formula & space group & case & theory & remark & result \\
\hline
tetragonal niobium oxide arsenate (NbAsO$_5$) & P4/n & Sn$_{Nb}$ defect, 1 in 4 & SCAN0 & - & calculated energy separation between the highest filled and lowest empty states 3.292 eV; net magnetic moment of the simulation cell (spin only) 1 μB; largest local magnetic moment (spin contribution) 0.775 μB \\
orthorhombic Ag$_2$ZnSnS$_2$Te$_2$ & Fmm2 & Pb$_{Sn}$ defect, 1 in 4 & r2SCAN+rVV10+SOC & - & calculated energy separation between the highest filled and lowest empty states 0.000 eV \\
Pb2SSe & I41/amd & (101) surface, 10.7 Å film & optB86b-vdW & - & E$_{vac}$ − E$_{VBM}$ 4.66 eV \\
Au5Cu4Al & P4/mmm & - & SCAN+rVV10 & - & N(E) within ~0.4 eV of E$_F$ 0.279 states/eV per atom \\
BaIrPtGa2 & P4/nmm & - & DFT (PBEsol) & - & bulk modulus B 104 GPa \\
cubic Sc$_4$C$_3$ & I$\bar{4}$3d & Br$_{C}$ defect, 1 in 12 & DFT (r2SCAN) & doubtful: the moment doesn't fit the electron count, so bands are partly filled on this k-mesh & net magnetic moment of the simulation cell (spin only) 2.284 μB; largest local magnetic moment (spin contribution) 0.190 μB \\
(100) tetragonal Fr$_2$SnI$_4$ surface & I4/mmm & 6.1 Å film & DFT (PBEsol) & - & conduction band minimum below the vacuum level 3.04 eV \\
orthorhombic tungsten diarsenide (WAs$_2$) & Cmc2$_1$ & (010) facet, 5.9 Å film & DFT (r2SCAN) & - & surface energy 0.94 J/m^2 \\
TaW2Mo8 & C2/m & (001) surface, 17.8 Å film & hybrid DFT (HSE06) & - & electron work function 4.03 eV \\
rhombohedral ordered ZnS$_{0.2}$Se$_{0.6}$Te$_{0.2}$ & R3m & - & Stillinger-Weber (force field) & - & lowest q = 0 optical phonon frequency ν$_{opt}$ (minus sign if imaginary) 42.92 cm⁻¹ \\
Pt2In3 & P-3m1 & Fe substituting for In (6-fold site), 11.1% Fe & DFT (PBEsol) & - & N(E) within ~0.4 eV of E$_F$ 0.418 states/eV per atom; spin polarization around the Fermi energy -38.29 %; net magnetic moment of the simulation cell (spin only) 3.516 μB; largest local magnetic moment (spin contribution) 3.194 μB \\
(10$\bar{1}$0) hexagonal CaZnPb surface & P6$_3$mc & 12.2 Å film & DFT (r2SCAN) & doubtful & electron work function 4.04 eV \\
(11$\bar{2}$0) trigonal Ca$_2$Ni$_3$CuSi$_2$ surface & P3m1 & 4.0 Å film & DFT (r2SCAN) & - & electron work function 3.71 eV \\
tetragonal Y$_2$BiO$_2$ & I4/mmm & Cr$_{Bi}$ defect, 1 in 5 & hybrid DFT (HSE06) & doubtful: the average over energy may be far from the value at the Fermi level itself, and can even change the other way & N(E) within ~0.4 eV of E$_F$ 0.064 states/eV per atom; spin polarization around the Fermi energy 53.24 % \\
Co2Pd3Ni & P3m1 & (11-20) surface, 3.9 Å film & DFT (r2SCAN) & - & surface energy 1.95 J/m^2 \\
tetragonal Zr$_2$Pt$_2$GaBi & I$\bar{4}$2d & Tl$_{Ga}$ defect, 1 in 4 & PET-MAD-S 1.6 (machine-learned potential) & - & ΔE$_{sub}$ 0.86 eV \\